HfZrTaS6, 2D sheet, ε_biax = +1.2% in plane by LDA -> electronic density of states near the Fermi level (within about 0.2 eV) 0.389 states/eV per atom
AuCu4 [I4/mmm] by r2SCAN -> electronic density of states near the Fermi level (within about 0.2 eV) 0.286 states/eV per atom, Hill shear modulus 37.48 GPa, polycrystalline Young's modulus (Hill) 104.2 GPa, elastic constant C11 203.8 GPa, elastic constant C12 128.8 GPa, elastic constant C13 152.4 GPa
MgErIr4 [F-43m] by HSE06 -> electronic density of states near the Fermi level (within about 0.2 eV) 0.662 states/eV per atom, spin polarization P close to the Fermi level 15.73 %, highest spin moment of any atom 3.027 Bohr magnetons
Bi2RuAlO6 [No. 148] by r2SCAN -> electronic density of states near the Fermi level (within about 0.2 eV) 0.414 states/eV per atom, spin polarization P close to the Fermi level -99.93 %, highest spin moment of any atom 0.750 Bohr magnetons
AgAu2InSn2 [No. 115] by WC -> electronic density of states near the Fermi level (within about 0.2 eV) 0.336 states/eV per atom
Pt2CuAl [No. 10] by r2SCAN -> electronic density of states near the Fermi level (within about 0.2 eV) 0.463 states/eV per atom, mean carrier speed at the Fermi energy 5.371 10⁵ m/s
MnFeCoNi [R3m], +1.5% biaxial strain in the (0001) plane by optPBE-vdW -> electronic density of states near the Fermi level (within about 0.2 eV) 1.420 states/eV per atom, mean carrier speed at the Fermi energy 2.456 10⁵ m/s, spin polarization P close to the Fermi level -9.05 %, highest spin moment of any atom 2.164 Bohr magnetons
Mo4CuGeC2 [No. 187] by PBEsol -> electronic density of states near the Fermi level (within about 0.2 eV) 0.592 states/eV per atom, Hill shear modulus 90.13 GPa, polycrystalline Young's modulus (Hill) 238.4 GPa, elastic constant C11 353.1 GPa, elastic constant C12 137.8 GPa, elastic constant C13 185.1 GPa
Ti7AlN2 [Fm-3m] by revTPSS -> electronic density of states near the Fermi level (within about 0.2 eV) 1.017 states/eV per atom
YNi2B2C [No. 139] by LDA -> electronic density of states near the Fermi level (within about 0.2 eV) 0.493 states/eV per atom
ordered CdSe0.8Te0.2 [No. 71] by r2SCAN -> electronic density of states near the Fermi level (within about 0.2 eV) 0.142 states/eV per atom
BaSrMgLaTe4 [No. 10] by HISS -> electronic density of states near the Fermi level (within about 0.2 eV) 0.327 states/eV per atom
Nd2Ir3RhGe4 [No. 115], P = 5 GPa by rSCAN -> electronic density of states near the Fermi level (within about 0.2 eV) 0.497 states/eV per atom
NbFe2Al [P4/mmm] by r2SCAN -> electronic density of states near the Fermi level (within about 0.2 eV) 0.464 states/eV per atom, mean carrier speed at the Fermi energy 1.919 10⁵ m/s
Mg3Pt2Cd2 [No. 166], same cell size and shape as Mg3Pt2In2 by LDA -> electronic density of states near the Fermi level (within about 0.2 eV) 0.364 states/eV per atom
Cu2ZnPbSe4 [I-42m] by SCAN+rVV10 -> electronic density of states near the Fermi level (within about 0.2 eV) 0.276 states/eV per atom